Computed values

At the revPBE+D3 level, Rb₂AgInCl₆ double perovskite (Fm3̄m) (on the lattice of Cs2AgInCl6) shows a calculated smallest direct gap of 1.093 eV.

At the HSE03 level, a two-dimensional structure of SnSSe shows a calculated smallest direct gap of 1.730 eV.